Simulation summary

compound	symmetry	functional	average volume per atom [A^3/atom]
NbFeIrAl	F-43m	PET-OMat-S (machine-learned potential)	14.5